formula  system  method  remark  ΔE_des of the etch product [eV]
β-ZrF4(100) with one additional formula unit of ZrF4  reaction ZrI* + 3 F* → ZrF3I(g) at the added Zr atom (originally bonded to 6 F), 1.54 nm² cell  r²SCAN+rVV10  not checked against measurements  1.95
fluorinated m-ZrO2(-111), F areal density 18.0 × 10¹⁴ cm⁻²  reaction Zr(NMe2)3* + F* → Zr vacancy + ZrF(NMe2)3(g) at a top Zr atom (originally bonded to 6 F; already out on the surface, 6.4 Å from its lattice site), in a rebuilt form of the surface, 1.33 nm² cell  r²SCAN+rVV10  not checked against measurements; the last uptake includes an O atom's return to its site; the surface has many rebuilt forms, and lower ones may exist; the surface is metastable, as it has a lower form  2.88
SnF4(001)  reaction Sn(DME)* + 4 F* → Sn vacancy + SnF4(DME)(g) (DME = 1,2-dimethoxyethane) at a top Sn atom (originally bonded to 6 F), 1.65 nm² cell  r²SCAN+rVV10  not checked against measurements  4.17
fluorine-passivated α-Al2O3(0001) with 15.3 fluorine atoms per nm²  reaction Al(SCH3)3* → Al vacancy + Al(SCH3)3(g) at a top Al atom (originally bonded to 3 O and 3 F), 1.37 nm² cell  ωB97M-V//r²SCAN+rVV10  not checked against measurements  1.43
LaCl3(10-10)  reaction La(PEt3)2* + 3 Cl* → La vacancy + LaCl3(PEt3)2(g) at a top La atom (originally bonded to 8 Cl), 1.96 nm² cell  RPBE//r²SCAN+rVV10  not checked against measurements; a state may be metastable  -0.04
six-coordinated surface site of GaF3(01-12)  reaction Ga(hfac)3* → Ga vacancy + Ga(hfac)3(g) at a top Ga atom (originally bonded to 6 F), 2.01 nm² cell  HSE06-D3(BJ)//r²SCAN+rVV10  not checked against measurements; a state may be metastable  1.90
α-AlF3 (01-12) surface with one additional AlF3 unit on it  reaction Al(acnac)2* + F* → AlF(acnac)2(g) (acnac = 4-iminopent-2-en-2-olate) at the added Al atom (originally bonded to 5 F), 1.92 nm² cell  r²SCAN+rVV10  not checked against measurements  3.71
beta-ZrF4 (100)  reaction Zr(acnac)2* + 2 F* → Zr vacancy + ZrF2(acnac)2(g) (acnac = 4-iminopent-2-en-2-olate) at a top Zr atom (originally bonded to 6 F), 1.54 nm² cell  HSE06-D3(BJ)//r²SCAN+rVV10  not checked against measurements; a state may be metastable; crowded by its periodic images  3.71
(110) facet of CuCl  reaction Cu(THF)* + Cl* → Cu vacancy + CuCl(THF)(g) at a top Cu atom (originally bonded to 3 Cl), 1.60 nm² cell  HSE06-D3(BJ)//r²SCAN+rVV10  not checked against measurements; the whole slab distorted, so it may not be the real surface  2.45
(10-14) facet of MnCl2  reaction MnI2* → Mn vacancy + MnI2(g) at a top Mn atom (originally bonded to 5 Cl), 1.58 nm² cell  r²SCAN+rVV10  not checked against measurements  2.74